Computed values

When cubic lithium yttrium nitride Li3YN2 in Ia-3, #206 is calculated with r2SCAN meta-GGA, the ρ is 3.21 g/cc, the ΔE vs. competing phases is 10 meV atom⁻¹ and the cohesion energy is 4.01 eV per atom.